Calculated properties

C11b MoSi2(110) / 1 atomic plane of rock-salt TiN(001) / C11b MoSi2(110) junction, listed from the bottom up, matched at 6:12:6 surface cells, strained by up to 2.5%, each crystal's close-packed rows turned from the last one's by 3° then 3°
functional: PBEsol
remark: the same calculation in r2SCAN missed its lab check; an idealized interface; a layer is distorted or partly rebuilt
interfacial work of adhesion between the TiN and the underlying MoSi2: 2.19 J/m2

Cl-terminated Si(100)-(2×1) with 3.4 Cl per nm² replaced by F, one impact of a neutral 25 eV Ar atom, incident along the normal, on a line that passes 1.55 Å from F 1.5 Å above the top and 1.89 Å from Si at the top, slab at 0 K, depths below the host's highest atom, negative above it
functional: r²SCAN molecular dynamics
remark: one trajectory, not a mean
projectile depth position (t = 482.5 fs): -4.27 angstrom

TiN(111) with a complete NH monolayer at the would-be N positions, C atom (bonded to 2 C and O) of intact adsorbed hexafluoroacetylacetone (enol), coverage 1.08 per nm²
functional: PBEsol ΔSCF on r²SCAN+rVV10 geometries
remark: not checked against measurements; an idealized termination; a bond of the surface opens
core-level C 1s binding-energy shift (relative to C bonded to O and 2 C in gaseous Hhfac, 1.23, 1.43 and 1.54 Å from its heavy neighbours, after adding the adsorbate-free surface's work function): -5.59 eV

bare Ni(111), surface Ni atom (bonded to 9 Ni, and to C of the adsorbate; 0.1 Å above the adsorbate-free surface's top heavy atom) beside the adsorbed product of the step ZnEt2 → ZnEt* + Et*, coverage 1.20 per nm²
functional: r²SCAN ΔSCF on r²SCAN+rVV10 geometries
remark: its lab check passed, but had no case like this; its calibration, in a metal, may not carry over; the product may have lower forms; about the mean of a spin-split line
Ni 2p3/2 binding energy (referenced to the Fermi level, calibrated to one measured line): 852.11 eV

magnesium oxide, titanium–boron complex (Ti_Mg–B_Mg), charge -1, spin 1, about Cs symmetry, nucleus: Ti with 6 O at 2.08 to 2.28 Å and 1 B at 2.17 Å, part of the defect and with the most spin
functional: HSE06
remark: transition-metal guests' couplings missed their lab check; much of the isotropic part may be the PAW potential's error; the orbital term is left out, and may be large
⁴⁷Ti hyperfine matrix eigenvalue with the smallest absolute value: 18.9 MHz
⁴⁷Ti hyperfine matrix eigenvalue with the second-largest absolute value: 32.3 MHz
largest-magnitude principal value of the ⁴⁷Ti hyperfine tensor: 39.6 MHz
core-polarization (CP) term of the ⁴⁷Ti contact hyperfine interaction: 39.7 MHz

monoclinic HfO2 (P21/c), vacancy of Hf next to a vacancy of O, on the O site with 3 Hf neighbours at a mean 2.08 Å, net spin 0 μB at charge -2 and 1 μB at charge -3, in a metastable form at charge -3
functional: DD-r²SCAN
remark: such values missed their lab check
reorganization energy in charge state -2, from the optimized geometry of charge state -3: 1.51 eV
Huang–Rhys factor in charge state -2, starting from the geometry of charge state -3: 50
accepting-mode phonon energy ħΩ for charge state -2, along the -2/-3 configuration coordinate: 26 meV
accepting-mode phonon energy ħΩ for charge state -3, along the -2/-3 configuration coordinate: 26 meV

amorphous In-Zn mixed oxide with a molar In-to-Zn ratio of 1:2, Zn atom (bonded to 3 O; to 4 O without the defect; 3.49 Å from the defect) at interstitial H (charge -1; as a hydroxyl; nearest metals Zn at 2.4 Å, Zn at 2.5 Å, Zn at 2.5 Å, Zn at 2.5 Å and In at 3.1 Å)
functional: LAK on r²SCAN geometries
remark: such values missed their lab check; a learned potential made the glass; it may ionize in a larger cell; metals trap two of the electrons, and in HSE06 such forms are almost never as stable as charge +1; includes a lasting rearrangement of the glass
⁶⁷Zn quadrupole coupling constant (C_Q): -19.9 MHz

clean Mo(110) surface, band of the in-plane vibration of H bonded to three Mo (mixed with the up-and-down vibration of H bonded to three Mo; the higher in wavenumber of 2 such; one mode per cell) at the reacting site after the step NMe2* → MeN=CH2* + H* (earlier: NMe2 is adsorbed alone), 1.1 nm² cell
functional: PBEsol
remark: such values missed their lab check in r2SCAN+rVV10; the product may have lower forms
harmonic frequency: 833 1/cm

amorphous InGaZnO4 with 6.9 OH per nm², band of the O-H stretch of OH bonded to Ga (one mode per cell) at the reacting site before the step O-SiH2(NEt2)* + H2O → O-SiH2(OH)* + HNEt2 (earlier: SiH2(NEt2)2 binds at O-H and loses NEt2 as HNEt2), 1.2 nm² cell
functional: rev-vdW-DF2
remark: such values missed their lab check in r2SCAN+rVV10; one small patch, and a learned potential made the glass
harmonic frequency: 3662 1/cm

monoclinic ZrO2 (P21/c), Cd on Zr's site, net spin 1 μB at charge +1 and 0 μB at charge 0
functional: DD-r²SCAN
remark: the same atoms are lower as another defect; such values missed their lab check
photoluminescence linewidth at 0 K for recombination of a conduction-band electron with the defect in charge state +1: 0.58 eV

TiSi2(C54)(001), rearranged from the bare surface, at 11.5 adsorbed Br per nm², reaction Br(g) → Br(surface), 1.57 nm² cell
functional: rev-vdW-DF2//r²SCAN+rVV10
remark: not checked against measurements; a rebuilt layer, which a real surface needn't reach
mean differential reaction energy over the range from zero to this coverage: -2.93 eV

polar orthorhombic (Pca21) ZrO2 with Ba on 6.25% of the cation sites and Ta on 12.5% of the cation sites, stress-free, one quasi-random Zr26Ta4Ba2O64 cell, single domain, axis 1 the long one and 3 along the polarization as counted from fluorite
functional: HSE06
remark: not checked against measurements
piezoelectric modulus d33: -5.6 pm/V
piezoelectric modulus d31: -20.8 pm/V
piezoelectric modulus d32: -4.4 pm/V
piezoelectric modulus d15: -12.0 pm/V
piezoelectric modulus d24: 3.5 pm/V
d33,f (clamped film, along c): -8.40 pm/V

corundum (alumina), oxygen–yttrium complex (O_i–Y_Al), charge -1, spin 1/2, about C1 symmetry, nucleus: O with 2 Al at 1.85 Å, 1 O at 1.86 Å and 1 Y at 2.18 Å, part of the defect, 1.86 Å from the atom with the most spin
functional: r²SCAN on HSE06 geometries
remark: this charge is never the stable one; in a test radical the isotropic part was over 25% off the all-electron value
¹⁷O Fermi contact term: -122 MHz
¹⁷O anisotropic HFCC A_aniso (A∥ = A_iso + 2A_aniso): -75.3 MHz

Al(CH3)3* → Al(CH3)2* + CH3* on N(CH3)2-precovered (4.3 nm⁻²) Al/Sc-terminated Al3Sc(111), 1.16 nm² cell
functional: harmonic transition-state theory on optB88-vdW//rev-vdW-DF2
remark: the same calculation in rev-vdW-DF2 missed its lab check on clean surfaces' barriers; the surface itself rearranges; the saddle has no imaginary mode on a rigid slab; the layer rearranges into a higher form than its reference, and a lower one may exist; the barrier may be too low, as DFT didn't follow the whole path
log10 k_f(200 °C) in s⁻¹: -2.0
log10 k_f(300 °C) in s⁻¹: 0.4
log10 k_f(400 °C) in s⁻¹: 2.1

zeta-niobium pentoxide, substitutional bromine impurity at the oxygen site, on the 4e site with 2 Nb neighbours at a mean 1.93 Å
functional: DD-RSH-CAM
d_min(Br–O), q = +7: 1.65 angstrom
off-centre displacement of the Br atom at charge +7: 2.23 angstrom
d_min(Br–Nb), q = +1: 2.54 angstrom
off-centre displacement of the Br atom at charge +1: 0.63 angstrom
d_min(Br–Nb), q = 0: 2.51 angstrom
off-centre displacement of the Br atom at charge 0: 0.68 angstrom

hydroxylated anatase TiO2(001) slab with 4.7 terminally bound OH per nm² of surface, surface Ti atom (bonded to 5 O, and to O of the adsorbate; 1.5 Å below the adsorbate-free surface's top heavy atom) beside the adsorbed product of the step O-H* + MoO2Cl2 → O-MoO2Cl* + HCl, coverage 0.78 per nm²
functional: r²SCAN ΔSCF on r²SCAN+rVV10 geometries
remark: its lab check passed, but had no case like this; the real surface's full reconstruction is left out; the product may have lower forms; less sure for a transition metal in a compound
Ti 2p3/2 BE shift from the substrate signal: 0.02 eV
initial-state term of ΔE_B(Ti 2p3/2) relative to the substrate line: -0.11 eV
relaxation contribution to the Ti 2p3/2 chemical shift with respect to the substrate peak: 0.13 eV

RhSi (Pnma), P trapped at a vacancy of Rh, P next to 5 Rh and 3 Si, one Si atom moved from its own site to a site of Rh
functional: r2SCAN
d_min(P-Rh): 2.32 angstrom
d_min(P-Si): 2.60 angstrom
off-centre distance of phosphorus from the closest ideal silicon site (vacated): 0.12 angstrom

intermediate of water-mediated Si-O bond cleavage in SiH(GeH3)2-OH (SiGe cluster model) in aqueous solution, 3 further explicit waters, in pure water, associative path; at this point: adduct
functional: B3LYP-D4/C-PCM
silicon–oxygen separation along the bond to the leaving group: 1.783 angstrom

Ge(110), with one H on each top Ge atom, etch step (*Ge)(*GeH)2GeH + H2(g) → (*GeH)2GeH2 + *GeH (H2 breaking the Ge-Ge back bond), 1.36 nm² cell
functional: RPBE//r²SCAN+rVV10
remark: not checked against measurements
pre-reaction adsorption energy (negative = favorable): 0.02 eV
reaction energy from separated reactants to product: 0.66 eV

TiSi (Pnma), Br migration by the interstitial mechanism, at rest Br takes a site of Si and pushes that atom out, in the fastest direction, along [010], under 1 bar each of HBr and H2, as if the solution stayed dilute and no compound formed
functional: r²SCAN+rVV10 + harmonic transition-state theory on rescaled r²SCAN geometries and vibrations
remark: not checked against measurements; the lowest interstitial has a host atom off its site, which may take a high barrier to reach; in the undisturbed crystal it would dissolve less, bind to vacancies more strongly and perhaps move faster; the small cell strains the interstitial, raising its energy; the small cell strains the saddle, raising its energy; one saddle of the network is mostly a move of host atoms, with an assumed prefactor; reaching this path from the most stable site may cost more
log10 permeability in atoms/(m·s) at 100 °C: -97.7
log10 permeability in atoms/(m·s) at 400 °C: -46.8
log10 permeability in atoms/(m·s) at 800 °C: -23.1

Si3H8* → SiH3SiH2SiH2* + H* over Si-terminated Mo3Si(110) in the presence of 3.7 N(CH3)2 per nm², 1.35 nm² cell
functional: RPBE//rev-vdW-DF2
remark: the layer rearranges into a higher form than its reference, and a lower one may exist; an adsorbate has partly split; the search may have missed a lower arrangement of the layer
forward barrier E_a,fwd, referenced to the adsorbed reactant: 0.32 eV

gas-phase protolysis Cu(P(CH3)3)Cp + HCl → Cu(P(CH3)3)Cl + CpH
functional: PBE0-D3(BJ)//ωB97X-D3(BJ)
remark: the same calculation in ωB97M-V missed its lab check on activation energies
H(TS) − H(separated reactants) at 298 K on the singlet (S = 0) surface: -13.3 kJ/mol

gaseous Mo(CO)6, name: hexacarbonylmolybdenum
functional: PBE0-D3(BJ)//ωB97X-D3(BJ)
EA_ad: 0.60 eV

Cd-substituted AlAs (F-43m, Al-site dopant fraction 6.25%, dopant concentration 1.4×10²¹ cm⁻³), periodic array of neutral dopants, at the undoped r2SCAN lattice, no spin-orbit coupling
functional: TASK on r²SCAN geometries
remark: the same calculation in HSE06 missed its lab check
calculated change in E_g on adding as many holes to the undoped host in jellium: 0.056 eV
hole optical effective mass (undoped host, same hole concentration, jellium background): 0.579 m0
unscreened intraband plasma energy ħω_p of the undoped host cell charged with an equal number of holes in jellium: 1.80 eV

reaction SiOCH3* → CH3O* + Si* on Si-terminated ZrSi2(021) (axes c < a < b)
functional: RPBE//rev-vdW-DF2
forward barrier E_a,fwd, referenced to the adsorbed reactant: 1.40 eV

gallium arsenide, zinc–gallium complex (Zn_Ga–Ga_As), charge 0, spin 1/2, about Cs symmetry, nucleus: Ga with 1 Ga at 2.40 Å and 3 As at 2.44 to 2.49 Å, 2.4 Å from the atom with the most spin
functional: HSE06
remark: probably depends on the cell's size; rough, as it's sensitive to the k-mesh; the isotropic part lacks core polarization
smallest-magnitude principal value of the ⁶⁹Ga hyperfine tensor: -74.0 MHz
middle principal value of A(⁶⁹Ga) by magnitude: -74.4 MHz
principal value of A(⁶⁹Ga) with the greatest magnitude: -78.5 MHz

As dangling bond backed by one As atom, one Ga atom and one In atom near the Al2O3 interface with the As-terminated (001) face of In0.5Ga0.5As, 1.4 Å into the In0.5Ga0.5As from interface 2, the lower As-terminated (001) face of In0.5Ga0.5As against Al2O3, total charge 0, reaction: As• + HF → As-F + H
functional: HISS
remark: one path at one site in one model; the dangling bond's spin starts on another atom; not checked against measurements
E(separated products) − E(separated reactants): 1.98 eV

F/Si0.5Ge0.5(100)-(2×1) at a coverage of one F on each dimer atom, etch step (*Ge)(*Si)GeF2 + HF(g) → (*Si)GeF3 + *GeH (HF breaking the Ge-Ge back bond; once the site has reacted with 1 F2), at the Ge that starts bonded to F at 1.72, F at 1.78, Si at 2.40 and Ge at 2.43 Å, whose 2.43 Å bond breaks, 1.22 nm² cell
functional: r²SCAN+rVV10
remark: one random arrangement of the alloy
outward dipole moment of the cell at the TS relative to the unreacted surface: -0.02 e Å
net charge on the reacting F atom at the transition state from Hirshfeld population analysis: -0.10 e
net charge on the reacting H atom at the transition state from Hirshfeld population analysis: 0.04 e
Δμ_⊥ per cell (initial surface → adsorbed products, outward positive): -0.05 e Å

low-cristobalite SiO2(101) carrying 4.9 single silanol (≡Si–OH) sites per nm², etch step (*O)3SiF + H2O(g) → (*O)2SiF(OH) + *OH (H2O breaking the Si-O back bond; biaxially strained by -4%), 1.50 nm² cell
functional: rev-vdW-DF2//r²SCAN+rVV10
remark: r2SCAN+rVV10 missed its lab check on barriers
activation energy E_a with respect to the adsorbed reactant state: 1.72 eV
energy of the transition state with respect to the infinitely separated reactants: 1.06 eV
activation energy of the reverse reaction: 1.37 eV

tetragonal magnesium fluoride, substitutional iridium impurity at the magnesium site
functional: r²SCAN with HSE06 band edges
remark: spin-orbit coupling matters here, and is left out; less sure for a partly filled d or f shell; the host's gap may be too narrow
(+1/0) donor level above the valence band: 5.63 eV
(+1/0) donor level below the conduction band: 3.84 eV
(0/−1) acceptor level above the valence band: 7.50 eV
(0/−1) acceptor level below the conduction band: 1.97 eV
(−1/−2) double acceptor level above the valence band: 8.59 eV
(−1/−2) double acceptor level below the conduction band: 0.88 eV

interstitial O2 molecule in a-InGaZnO of composition In:Ga:Zn = 1:4:1, at a site beside a void where it rests at charge 0 as a triplet O2 molecule, with O bonded to no metal, and O bonded to In at 2.50 Å
functional: HSE06
remark: a learned potential made the glass; not checked against measurements, and a related check on crystals missed; one site in one model
effective Hubbard correlation energy U of the defect: 0.22 eV

wurtzite AlN (P63mc), O on N's site next to Ti on Al's site, charge -1, spin 3/2, about C1 symmetry, nucleus: N with 4 Al at 1.85 to 1.91 Å, 3.51 Å from the atom with the most spin
functional: r²SCAN on HSE06 geometries
¹⁴N nuclear quadrupole coupling constant: -0.20 MHz
net unpaired spin inside the atomic Voronoi polyhedron: 0.086 electrons